DFT results

crystal; system; theory; remark; stable charge with the Fermi level at the VBM of amorphous HfO2 [e]; stable charge with the Fermi level at the CBM of amorphous HfO2 [e]
Hf on Al's site near the interface of amorphous HfO2 on amorphous Al2O3; 1.1 Å into the amorphous Al2O3 from interface 1, at a site bonded to 5 O; r2SCAN meta-GGA; "one site in one model; shallow levels aren't counted"; 1; -1
W replacing Hf near the interface of an amorphous HfO2 layer on amorphous SiO2; 7-coordinated site (all O) in amorphous HfO2, 0.3 Å away from interface 2; HISS; "one site in one model; shallow levels aren't counted; includes a wider rearrangement of the stack"; 2; -4